First-principles data

methyl-terminated amorphous SiO₂ with residual OH (2.8 Si-CH₃ and 1.4 OH per nm²), a model of SiOCH, reaction Ru(dmbd)(CO)3 → Ru(dmbd)(CO)2* + CO (Ru(dmbd)(CO)3 = tricarbonyl(2,3-dimethylbutadiene)ruthenium) at a full inhibitor layer of (dimethylamino)trimethylsilane (bound by SiMe3(NMe2) + H* → SiC3H9* + C2H7N; 0.7 per nm²), 1.45 nm² supercell
functional: optB88-vdW//r2SCAN+rVV10
remark: not checked against measurements; from a constrained structure, not a true saddle; one patch of a glass that a learned potential made; the slab may have a lower form
transition-state energy (relative to the separated reactants): 1.05 eV
activation barrier (from the adsorbed state): 1.84 eV
shift of the transition-state energy by the inhibitor (inhibited less uninhibited surface, each at its best site): 0.36 eV

clean ruthenium (0001) surface, reaction HfCp(NMe2)3 → Hf(C5H5)(NMe2)2* + NMe2* (HfCp(NMe2)3 = (cyclopentadienyl)tris(dimethylamido)hafnium) at a full inhibitor layer of ethanol (bound by EtOH → C2H5O* + ½ H2; 5.7 per nm²), less one molecule per cell,, 1.57 nm² supercell
functional: rev-vdW-DF2//r2SCAN+rVV10
remark: not checked against measurements; an unconfirmed saddle; the inhibitors move aside, over an unknown barrier
transition-state energy (relative to the separated reactants): 1.06 eV
activation barrier (from the adsorbed state): 1.65 eV
shift of the transition-state energy by the inhibitor (inhibited less uninhibited surface, each at its best site): 2.84 eV

clean tungsten (110) surface, reaction HfCp2Me2 → Hf(C5H5)2Me* + Me* (HfCp2Me2 = bis(cyclopentadienyl)dimethylhafnium) at a full inhibitor layer of butanal (bound by butanal → C4H7O* + ½ H2; 4.0 per nm²), 1.48 nm² supercell
functional: optB88-vdW//r2SCAN+rVV10
remark: not checked against measurements; other bonds change too; the inhibitors move aside, over an unknown barrier; the top may be a constrained point on the way into the layer
transition-state energy (relative to the separated reactants): -0.37 eV
shift of the transition-state energy by the inhibitor (inhibited less uninhibited surface, each at its best site): 1.19 eV

OH-terminated amorphous Ta₂O₅ (4.7 OH nm⁻²), reaction O-H* + MoCl5 → O-MoCl4* + HCl at a full inhibitor layer of acetic acid (bound by AcOH + OH* → C2H3O2* + H2O; 3.9 per nm²), less one molecule per cell,, 1.27 nm² supercell
functional: optB88-vdW//r2SCAN+rVV10
remark: not checked against measurements; one patch of a glass that a learned potential made; the slab has a lower form
transition-state energy (relative to the separated reactants): -0.70 eV
activation barrier (from the adsorbed state): 1.02 eV
shift of the transition-state energy by the inhibitor (inhibited less uninhibited surface, each at its best site): 1.41 eV
reaction energy (from the separated reactants to the adsorbed products): -1.61 eV
reaction energy (from the separated reactants to the separated products): -1.28 eV

α-Al₂O₃(0001), hydroxylated, 15.3 bridging OH groups/nm², reaction O-H* + HfI4 → O-HfI3* + HI (first ligand exchange), 1.37 nm² surface cell
functional: r2SCAN+rVV10
remark: this method missed its lab check on barriers; a lower path may exist
transition-state energy (relative to the separated reactants): -1.11 eV
reverse barrier (from the adsorbed products): 0.81 eV

clean cobalt (0001) surface, reaction MoO2Cl2 → MoO2Cl* + Cl* at a full inhibitor layer of 3-hexyne (bound by hexyne → C6H9* + ½ H2; 3.4 per nm²), less one molecule per cell,, 1.47 nm² supercell
functional: r2SCAN+rVV10
remark: not checked against measurements; from a constrained structure, not a true saddle; the reference layer relaxed to a lower form
transition-state energy (relative to the separated reactants): -2.74 eV

bare TiN(100), reaction [C2H5O]* + Ru(tmm)(CO)3 → [C2H5O]Ru(tmm)(CO)2* + CO (Ru(tmm)(CO)3 = tricarbonyl(trimethylenemethane)ruthenium) at a full inhibitor layer of ethanol (bound by EtOH → C2H5O* + ½ H2; 6.7 per nm²), 1.78 nm² cell
functional: rev-vdW-DF2//r2SCAN+rVV10
remark: not checked against measurements; from a constrained structure, not a true saddle
transition-state energy (relative to the separated reactants): 5.28 eV

AlN(0001), with NH2 on three in four of the top Al atoms and NH3 on the rest, reaction N-H* + MoO2Cl2 → N-MoO2Cl* + HCl, 1.00 nm² cell
functional: rev-vdW-DF2//r2SCAN+rVV10
remark: r2SCAN+rVV10 missed its lab check on barriers; a higher saddle may lie on the way; a lower path may exist; other bonds change too; the polar slab has an unscreened field; the saddle may be that of another motion
transition-state energy (relative to the separated reactants): 0.02 eV

a-Si₃N₄ with 4.3 NH₂/nm² and 4.3 NH/nm², reaction [C2H3O2]* + HfCp2Me2 → Me* + [C2H3O2]Hf(C5H5)2Me (HfCp2Me2 = bis(cyclopentadienyl)dimethylhafnium) at a full inhibitor layer of acetic acid (bound by AcOH + NH2* → C2H3O2* + NH3; 4.3 per nm²), 1.16 nm² supercell
functional: r2SCAN+rVV10
remark: not checked against measurements; from a constrained structure, not a true saddle; its edge-sharing tetrahedra may be unusually reactive; one patch of a glass that a learned potential made; other bonds change too; the slab has a lower form; the true top may be higher
transition-state energy (relative to the separated reactants): 1.67 eV
activation barrier (from the adsorbed state): 2.52 eV

clean molybdenum (110) surface, reaction [C4H9S]* + TaCl5 → Cl* + [C4H9S]TaCl4 at a full inhibitor layer of butanethiol (bound by BuSH → C4H9S* + ½ H2; 5.9 per nm²), 1.54 nm² supercell
functional: rev-vdW-DF2//r2SCAN+rVV10
remark: not checked against measurements; an inhibitor lifts off the surface, over an unknown barrier; includes a rearrangement of the surface; the top may be a constrained point on the way into the layer
transition-state energy (relative to the separated reactants): 1.45 eV

Cu₂O(100) with a bridging OH density of 5.6 nm⁻², as a model of the native oxide on Cu, reaction O-H* + HfCl4 → O-HfCl3* + HCl at a full inhibitor layer of aniline (bound by aniline + OH* → C6H6N* + H2O; 4.2 per nm²), less one molecule per cell,, 1.43 nm² supercell
functional: HSE06-D3(BJ)//r2SCAN+rVV10
remark: not checked against measurements
transition-state energy (relative to the separated reactants): -0.58 eV
activation barrier (from the adsorbed state): 0.82 eV
shift of the transition-state energy by the inhibitor (inhibited less uninhibited surface, each at its best site): 0.34 eV
reaction energy (from the separated reactants to the adsorbed products): -0.73 eV
reaction energy (from the separated reactants to the separated products): -0.67 eV

bare Cu(111), reaction [C5H4N]* + HfI4 → I* + [C5H4N]HfI3* at a full inhibitor layer of pyridine (bound by pyridine → C5H4N* + ½ H2; 4.7 per nm²), 1.48 nm² cell
functional: rev-vdW-DF2//r2SCAN+rVV10
remark: not checked against measurements; a higher saddle may lie on the way; from a constrained structure, not a true saddle
transition-state energy (relative to the separated reactants): 2.16 eV
activation barrier (from the adsorbed state): 2.73 eV

amorphous Si₂N₂O with surface coverages of 1.7 nm⁻² for NH₂, 3.4 nm⁻² for OH and 3.4 nm⁻² for NH, reaction N-H* + MoCl5 → N-MoCl4* + HCl at a full inhibitor layer of (dimethylamino)trimethylsilane (bound by SiMe3(NMe2) + H* → SiC3H9* + C2H7N; 2.5 per nm²), less one molecule per cell,, 1.18 nm² supercell
functional: HSE06-D3(BJ)//r2SCAN+rVV10
remark: not checked against measurements; its edge-sharing tetrahedra may be unusually reactive; one patch of a glass that a learned potential made; the slab has a lower form
transition-state energy (relative to the separated reactants): 0.16 eV
shift of the transition-state energy by the inhibitor (inhibited less uninhibited surface, each at its best site): 0.83 eV
reaction energy (from the separated reactants to the adsorbed products): -0.43 eV
reaction energy (from the separated reactants to the separated products): -0.19 eV

a-SiCN:H (39 at.% H, Si₃₆N₂₂C₂₈H₅₄), reaction Si-CH3 + NH3 → Si-NH2 + CH4 of one molecule with one Si-CH3 bond, single typical site: bond length 1.87 Å, Si under attack with 2 N and 2 C neighbors, departing C with 3 H and 1 Si neighbors and angles to the bond of 110°, 111° and 113°
functional: PBE0-D3(BJ) on r2SCAN+rVV10 geometries
remark: barely checked against measurements; the glass is a bond-switching model; probably about 0.2 eV too low, to judge by coupled cluster on molecules
transition-state energy (relative to the free gas and the empty glass): 2.08 eV
activation barrier (from the molecule's lowest state beside the bond): 1.83 eV

OH-terminated amorphous HfO₂ (6.7 OH nm⁻²), reaction [C4H10O3P]H* + Hf(NEtMe)4 → [C4H10O3P]Hf(NEtMe)3* + HNEtMe (Hf(NEtMe)4 = tetrakis(ethylmethylamido)hafnium) at a full inhibitor layer of butylphosphonic acid (bound by BuPO3H2 + OH* → PC4H10O3* + H2O; 3.3 per nm²), 1.19 nm² supercell
functional: rev-vdW-DF2//r2SCAN+rVV10
remark: not checked against measurements; from a constrained structure, not a true saddle; one patch of a glass that a learned potential made
transition-state energy (relative to the separated reactants): -0.11 eV
activation barrier (from the adsorbed state): 0.62 eV

amorphous Si₄₄O₆₆ cell representing SiOₓ at x = 1.5, reaction Si-Si + NH3 → Si-NH2 + H-Si of one molecule with one Si-Si bond, lowest obtained in a survey of bonds of the same type
functional: r2SCAN on r2SCAN+rVV10 geometries
remark: barely checked against measurements; the glass is a bond-switching model; probably about 0.2 eV too low, to judge by coupled cluster on molecules
transition-state energy (relative to the free gas and the empty glass): 1.19 eV

non-crystalline SiOCN with 11 atom % H (represented by Si₄₀O₄₀N₁₈C₁₀H₁₄), reaction Si-C + H2O → Si-OH + H-C of one molecule with one Si-C bond, at one 1.98 Å bond picked for a low transition state and for a low product, with the attacked Si bonded to 2 O, 1 N and 1 C, and the leaving C to 2 H and 2 Si at angles of 97°, 109° and 140° to the bond
functional: rev-vdW-DF2 on r2SCAN+rVV10 geometries
remark: barely checked against measurements; the glass is a bond-switching model; probably about 0.2 eV too low, to judge by coupled cluster on molecules
transition-state energy (relative to the free gas and the empty glass): 0.70 eV
activation barrier (from the molecule's lowest state beside the bond): 1.28 eV

amorphous WO3 with 4.1 OH per nm² (a model of tungsten's native oxide), reaction O-[C3H9Si]* + HfCl4 → O-HfCl3* + [C3H9Si]Cl at a full inhibitor layer of (dimethylamino)trimethylsilane (bound by SiMe3(NMe2) + H* → SiC3H9* + C2H7N; 2.7 per nm²), less one molecule per cell,, 1.46 nm² cell
functional: rev-vdW-DF2//r2SCAN+rVV10
remark: not checked against measurements; one patch of a glass that a learned potential made
transition-state energy (relative to the separated reactants): 1.05 eV
activation barrier (from the adsorbed state): 1.99 eV
reaction energy (from the separated reactants to the adsorbed products): -0.65 eV
reaction energy (from the separated reactants to the separated products): -0.25 eV

hydroxylated m-ZrO₂(-111) with 4.5 bridging OH/nm², reaction O-H* + HfCp2Me2 → O-Hf(C5H5)Me2* + CpH (HfCp2Me2 = bis(cyclopentadienyl)dimethylhafnium), 1.33 nm² supercell
functional: optB88-vdW//r2SCAN+rVV10
remark: r2SCAN+rVV10 missed its lab check on barriers; a lower path may exist
transition-state energy (relative to the separated reactants): -0.34 eV

Si₃₂P₄O₇₄ model of phosphosilicate glass with one phosphorus atom per eight silicon atoms, reaction Si-O + HCl → Si-Cl + H-O of one molecule with one Si-O bond, attack at the Si of one SiO4 unit, 1.61 Å bond taken as typical, leaving O shared by 2 Si with a bridging angle of 158°
functional: rev-vdW-DF2 on r2SCAN+rVV10 geometries
remark: barely checked against measurements; the glass is a bond-switching model; probably about 0.2 eV too low, to judge by coupled cluster on molecules
transition-state energy (relative to the free gas and the empty glass): 1.78 eV
activation barrier (from the molecule's lowest state beside the bond): 2.01 eV